First-principles data

CdHgZn$_2$Te$_4$ (Pmm2), Al$_\text{Zn}$, site fraction 1/8 / rev-vdW-DF2 (remark: doubtful: it includes the strain energy of another functional's geometry) / substitution energy 0.42 eV
W$_3$Mo$_2$S$_7$Se$_3$ (Cm), N$_\text{S}$ (site 5 of 7), site fraction 1/14 / PET-OMat-S+D3(BJ) (machine-learned potential) / substitution energy 1.78 eV
rock-salt niobium carbide, Cr$_\text{Nb}$, site fraction 1/16 / SevenNet-l3i5 (machine-learned potential) / substitution energy 2.03 eV
SrNiCuGa (R3m), Zn substituting for Cu, 1 in 8 / hybrid DFT (HSE06) (remark: doubtful) / substitution energy -0.19 eV
YPtSn (P31m), La$_\text{Y}$, site fraction 1/9 / PET-MAD-S 1.6 (machine-learned potential) / substitution energy 0.22 eV
FeCo2NiB4 (Pm), Al substituting for B (site 3 of 4), 1 in 16 / DFT-PBEsol / substitution energy 2.32 eV
VHf$_2$TaC$_4$ (R$\bar{3}$m), Ti$_\text{Hf}$, site fraction 1/8 / DFT (r2SCAN) / substitution energy 0.16 eV
PbSnSe$_2$ (P$\bar{1}$), P$_\text{Se}$ (next to 2 Pb and 4 Sn), site fraction 1/12 / hybrid DFT (HSE06) (remark: doubtful: it includes the strain energy of another functional's geometry) / substitution energy 1.19 eV
A15 niobium-germanium (Pm$\bar{3}$n), Ni$_\text{Ge}$, site fraction 1/8 / hybrid DFT (HSE06) / substitution energy 1.77 eV
Li$_2$SrSnSe$_4$ (I$\bar{4}$2m), Cd$_\text{Li}$, site fraction 1/8 / DFT-PBEsol / substitution energy 2.33 eV
Nb3Cr3C (Fd-3m), Hf substituting for Nb, 1 in 12 / hybrid DFT (HSE06) / substitution energy 0.18 eV
zirconium silicate (I4$_1$/amd), Cd$_\text{Zr}$, site fraction 1/6 / hybrid DFT (HSE06) (remark: doubtful: it includes the strain energy of another functional's geometry) / substitution energy 13.79 eV